DFT results

## fluorinated monoclinic HfO2(-111), with 18.3 F per nm², recoil ejection of HfF5 from the surface, kick along the outward normal to the group HfF5 as a whole with ligands that it shared with its neighbours, which has 3 Hf-O and 7 F-Hf bonds to the surface and whose Hf lies 1.78 Å below the highest atom, 1.31 nm² cell at 0 K, one trajectory after a recoil of 11.4 eV
r2SCAN molecular dynamics results
remark: may be off, as the trajectory didn't conserve energy well
polar ejection angle θ of HfF4 at the moment of escape: 53 °
parallel kinetic energy E_∥ of HfF4 on clearing the surface: 0.90 eV
internal kinetic energy of HfF4 at the moment of escape: 1.01 eV
substrate kinetic energy as HfF4 escapes from the surface: 3.01 eV
maximum displacement magnitude among slab atoms when the HfF4 has just cleared the surface: 1.21 Å